DFT results

HSE06 predicts that 2H-WTe2 [P63/mmc] (at 4 GPa) has a median ħω of optical transitions of 4.175 eV.